First-principles data

the reaction Ir(CH2CHCHCH2)(Cp)* + O* → Ir(cyclo[CCHCHCHCH])(CH2CHCHCH2)* + OH* on Ir(100) by harmonic transition-state theory on rev-vdW-DF2 (remark: this method missed its lab check on barriers; an adsorbate's ring lies on the surface, and has nearly left its metal) -> log10 of the backward rate constant in s⁻¹ (300 °C, per site at unit coverages) -24.4